{"compound": "ZrHfS₂Se₂", "system": "2D sheet", "method": "AM05", "ionization energy [eV]": 5.75}
{"compound": "MgSr₂H₆(101̄0) surface", "space_group": "P3̄m1", "system": "film thickness 14.1 Å", "method": "PBE0@PBE", "ionization energy [eV]": 3.83}
{"compound": "monoclinic indium monoselenide", "system": "2D sheet, 2 ML", "method": "LDA", "ionization energy [eV]": 5.58}
{"compound": "HZO(100) surface", "space_group": "C2/m", "system": "film thickness 5.9 Å", "method": "PBE", "remark": "doubtful: the cells may differ in a second way, such as a distortion that only some of them made, so their differences needn't come from the stated change", "ionization energy [eV]": 6.67}
{"compound": "LiSbTe₂(112̄0) surface", "space_group": "P3̄m1", "system": "film thickness 4.3 Å", "method": "HSE06@PBE", "ionization energy [eV]": 4.81}
{"compound": "H₄MgCdO₄", "space_group": "C2/m", "system": "2D sheet, number of layers: 1", "method": "r²SCAN+D3(BJ)", "ionization energy [eV]": 4.41}
{"compound": "Si₂GeSn(112̄0) surface", "space_group": "P3m1", "system": "H-passivated thin film, t = 8.2 Å", "method": "PBE", "ionization energy [eV]": 4.67}
{"compound": "cristobalite-type germanium oxide(001) surface", "space_group": "P4₁2₁2", "system": "film thickness 9.1 Å", "method": "PBE", "ionization energy [eV]": 8.08}
{"compound": "vanadium tetrafluoride", "space_group": "P2₁/c", "system": "2D sheet, number of layers: 1", "method": "PBE+D3(BJ)", "ionization energy [eV]": 7.57}
{"compound": "In₂TeSe", "space_group": "Cm", "system": "2D sheet, number of layers: 1", "method": "LDA", "remark": "doubtful", "ionization energy [eV]": 5.54}
{"compound": "MoWS₂Se₂", "space_group": "Pm", "system": "2D sheet, 2 ML", "method": "rev-vdW-DF2", "remark": "doubtful", "ionization energy [eV]": 6.03}
{"compound": "Sb₄SSe₂Te₃", "system": "neutral vacancy on the Se sublattice (V_Se) (3-fold site) in a sheet, 20-atom supercell", "method": "SCAN", "remark": "doubtful", "ionization energy [eV]": 4.34}
{"compound": "InSc₂YN₄(100) surface", "space_group": "I4/mmm", "system": "film thickness 7.0 Å", "method": "PBEsol", "ionization energy [eV]": 3.78}
{"compound": "ZnCdSe₂(112̄0) surface", "space_group": "R3m", "system": "film thickness 8.3 Å", "method": "PBE", "ionization energy [eV]": 5.70}
{"compound": "Cd3S2Se", "space_group": "Imm2", "system": "(010) surface, 12.6 Å film", "method": "LDA", "ionization energy [eV]": 5.99}
{"compound": "rock-salt PbSe", "space_group": "Fm-3m", "system": "(001) surface, 12.2 Å film", "method": "HSE06@PBE", "ionization energy [eV]": 4.63}
{"compound": "rhombohedral bismuth(0001) surface", "system": "film thickness 3.9 Å", "method": "PBE+D3(BJ)", "ionization energy [eV]": 4.64}
{"compound": "SnBaS₂(010) surface", "space_group": "P2₁/c", "system": "film thickness 12.0 Å", "method": "PBE+D3", "ionization energy [eV]": 3.61}
{"compound": "brookite titania(010) surface", "space_group": "Pbca", "system": "film thickness 13.9 Å", "experiment": "TiO2 (anatase, I41/amd): ionisation energy 7.3 eV (valence band maximum relative to vacuum)", "method": "PBE", "ionization energy [eV]": 7.74}
{"compound": "α-gallia(0001) surface", "space_group": "R3̄c", "system": "film thickness 4.5 Å", "method": "RPBE+D3", "ionization energy [eV]": 6.10}
{"compound": "litharge (lead monoxide)", "system": "2D sheet, 4 ML", "method": "HSE06@PBE", "ionization energy [eV]": 4.81}
{"compound": "Pb₅S₄Se(100) surface", "space_group": "I4/mmm", "system": "film thickness 4.2 Å", "method": "HSE06", "ionization energy [eV]": 5.19}
{"compound": "BiSb₃Se₂Te₄", "space_group": "Pm", "system": "2D sheet, 2 ML", "method": "HSE06@PBE", "remark": "doubtful", "ionization energy [eV]": 4.62}
{"compound": "Ga₃NAs₂(100) surface", "space_group": "Imm2", "system": "film thickness 7.5 Å", "method": "PW91", "ionization energy [eV]": 5.18}
{"compound": "CuAgBr₂(112̄0) surface", "space_group": "R3m", "system": "film thickness 4.2 Å", "method": "PBE", "ionization energy [eV]": 5.02}
{"compound": "cesium hexabromoplatinate", "system": "(110)-cut slab, ~8 Å thick, indexed on the ordered crystal's axes, outermost Br replaced by I", "method": "PW91", "ionization energy [eV]": 5.78}
{"compound": "Al₂GaP₂As(112̄0) surface", "space_group": "P3m1", "system": "film thickness 5.9 Å", "method": "r2SCAN", "ionization energy [eV]": 5.71}
{"compound": "Ge₄Si(100) surface", "space_group": "C2/m", "system": "H-passivated thin film, t = 11.4 Å", "method": "HSE06@PBE", "ionization energy [eV]": 4.90}
{"compound": "MoWTe₄", "space_group": "Pmmn", "system": "2D sheet, number of layers: 1", "method": "HSE06", "ionization energy [eV]": 5.09}
{"compound": "zinc(II) selenide", "system": "(110)-cut slab, thickness ≈ 8 Å, Te substituted for the outermost Se", "method": "RPBE", "ionization energy [eV]": 4.91}
{"compound": "Si2CGe", "space_group": "Pmn21", "system": "(100) surface, 9.9 Å film", "method": "PBE+D3(BJ)", "ionization energy [eV]": 4.75}
{"compound": "rock-salt lead(II) telluride(001) surface", "system": "film thickness 9.6 Å", "experiment": "PbTe (Fm-3m): ionisation energy 5 eV (photoemission threshold)", "method": "HSE06@PBE", "ionization energy [eV]": 4.66}